Calculated properties

## LiTiRhGe (F-43m), on the lattice of LiHfRhGe
r²SCAN results
computed energy band gap: 1.21 eV